First-principles data

La2Ni5Cu5 (space group Amm2, orthorhombic), ε_biax = -1.5% in the (001) plane by PBE -> a-axis lattice constant 8.003 angstrom, length of lattice vector b 5.007 angstrom, cell length c 8.883 angstrom, ρ 8.294 g cm⁻³, avg. NN distance r_NN 2.535 angstrom, min. Ni–1NN distance 2.445 angstrom
CuAlTe2 (space group I-42d), +2.4% uniaxial strain along [110] by PBE -> strain energy 3.112 meV/atom, longitudinal stress in uniaxial tension (+) or compression (−) 1.493 GPa
Sr2ScBiO6 (space group P4/mmm) by SevenNet-0 (machine-learned potential) -> atomic volume 14.7 Å³/atom
BaSnS2 (space group R-3m) by LDA -> E_f -1.31 eV per atom
ScMnCo (space group Amm2, orthorhombic) by r2SCAN+rVV10 -> density of states N(E) averaged over approximately E_F ± 0.4 eV 0.823 states/eV per atom, spin polarization around the Fermi energy -12.26 %, highest spin magnetic moment among all atomic sites 2.930 Bohr magnetons
Li7Mn4CoO12 (space group C2, monoclinic) by MACE-MPA-0 (machine-learned potential) (remark: not the ground state) -> atomic volume 9.0 Å³/atom
PbBi2Te4, 2D sheet by PBE -> ionization energy 5.47 eV
YAl3Ga2N6 (space group P3m1, trigonal), ε_biax = -2.4% in the (0001) plane by PBEsol -> wavenumber of the lowest-lying optical phonon at the Brillouin zone centre (negative if imaginary) 72.16 cm-1
BC2N (space group P2221) by HSE06@PBE -> calculated VBM–CBM gap 3.36 eV [experiment: BC2N (phase not stated): band gap = 2.0 eV]
ordered Cd0.75Zn0.25Se (space group Pm, monoclinic), at 8 gigapascals by HSE06@PBE -> calculated VBM–CBM gap 1.86 eV
Ca2ZrTiO6 (space group R3m) by revTPSS (remark: doubtful: it includes the strain energy of another functional's geometry) -> total-energy difference E − E_P4/mmm -35.18 meV/atom
Se (space group P3_121, trigonal) by PBE (remark: doubtful: it relaxed to a cell whose proportions differ from the given one's by over 8%; without LO-TO splitting) -> highest phonon wavenumber at q = 0 (without LO–TO splitting) 221 cm-1 [experiment: highest zone-centre phonon = 237 cm⁻¹ (trigonal, A1 mode, Raman scattering)]
SnWO5 (space group Pmc2_1, orthorhombic), ε_biax = +0.8% in the (100) plane by PBE (remark: doubtful) -> hole eff. mass (directional harmonic avg.) 3.944 m_e
MoTiN2 (space group P4/mmm, tetragonal), at 2.5 gigapascals by PBEsol -> a-axis lattice constant 2.993 angstrom, cell length c 4.250 angstrom, ρ 7.493 g cm⁻³, avg. NN distance r_NN 2.117 angstrom, ⟨d_NN⟩ (Ti site, 6-fold coordination) 2.119 angstrom
BaSrF2Cl2 (space group Imma, orthorhombic), -1% [010] uniaxial strain by PBE -> electron band mass 0.59 m_e
Ba6AgIn (space group P-6m2, hexagonal), at 1 gigapascals by PBEsol (remark: doubtful) -> cell length c 5.855 angstrom, avg. NN distance r_NN 3.616 angstrom, min. In–1NN distance 3.609 angstrom
TaW2MoN4 (space group Amm2, orthorhombic) by PBEsol -> E_f -0.64 eV per atom
In3P2Sb (space group Imm2, orthorhombic) by MACE-MPA-0 (machine-learned potential) -> Hill-averaged shear modulus G_H 22.41 GPa, Hill-averaged Young's modulus 59.27 GPa, Voigt-Reuss-Hill Poisson ratio ν_VRH 0.323, Vickers hardness (empirical model) 3.383 GPa, polycrystalline longitudinal elastic wave velocity v_l 4.138 km s⁻¹, isotropic aggregate V_S 2.118 km s⁻¹
Al4SbPAs2 (space group Pm, monoclinic), ε_biax = -2% in the (001) plane by PET-OMat-S (machine-learned potential) (remark: without LO-TO splitting) -> highest phonon wavenumber at q = 0 (without LO–TO splitting) 398 cm-1
CaPbHf2O6 (space group Amm2, orthorhombic), at 2.5 gigapascals by r2SCAN -> a-axis lattice constant 4.086 angstrom, length of lattice vector b 8.027 angstrom, cell length c 8.103 angstrom, ρ 8.749 g cm⁻³, avg. NN distance r_NN 2.124 angstrom, min. Hf–1NN distance 2.008 angstrom
B1 NaBr by PBE -> calculated VBM–CBM gap 4.06 eV [experiment: band gap = 7.5 eV (NaCl structure)]
LiBiGe2O6 (space group P4/mmm, tetragonal), at 9 gigapascals by PET-OMat-S (machine-learned potential) -> wavenumber of the lowest-lying optical phonon at the Brillouin zone centre (negative if imaginary) -199.8 cm-1
HfSe2 (space group P2_1/c, monoclinic) by r2SCAN -> Hill-averaged shear modulus G_H 38.27 GPa, Hill-averaged Young's modulus 95.80 GPa
InGaAl3As5 (space group R3m, rhombohedral), ε_biax = -0.75% in the (0001) plane by PBE -> hole eff. mass (directional harmonic avg.) 0.148 m_e, strain energy 1.202 meV/atom, mean in-plane stress σ_∥ (positive = tensile) -1.058 GPa
TiSi (space group F-43m) by r2SCAN -> total-energy difference E − E_Pnma 1364 meV/atom
ordered Ta0.5Nb0.5N (space group Imm2, orthorhombic), ordered, space group Imm2, 58% unlike pairs by PET-OMat-S (machine-learned potential) -> Hill-averaged shear modulus G_H 219.4 GPa, Hill-averaged Young's modulus 539.5 GPa, Voigt-Reuss-Hill Poisson ratio ν_VRH 0.229, polycrystalline longitudinal elastic wave velocity v_l 7.417 km s⁻¹, isotropic aggregate V_S 4.395 km s⁻¹, Debye temperature derived from elastic moduli 651.0 K
PbSi5C3Ge3 (space group P3m1) by PBEsol -> atomic volume 16.8 Å³/atom
Pb2FeTaO6 (space group P4/mmm, tetragonal), ε_biax = +1.6% in the (001) plane by r2SCAN (remark: not the ground state) -> net magnetic moment μ 0.49 Bohr magnetons per atom
La2LuTaO7 (space group Cmmm, orthorhombic) by RPBE -> calculated smallest valence-to-conduction band gap at the same k-point 3.120 eV
wurtzite GaP (space group P6_3mc, hexagonal), -1.6% [0001] uniaxial strain by PBEsol (remark: doubtful) -> mean clamped-ion dielectric constant 10.32 [experiment: unstrained GaP (cubic, F-43m): electronic permittivity = 9.1]
Li2AuSn (space group F-43m, cubic) by PBE+D3(BJ) -> density of states N(E) averaged over approximately E_F ± 0.2 eV 0.245 states/eV per atom, average v_F 10.75 10⁵ m/s
ordered Sn0.5Ge0.25Si0.25 (space group Pmm2, orthorhombic) by rSCAN (remark: doubtful) -> density of states N(E) averaged over approximately E_F ± 0.2 eV 0.045 states/eV per atom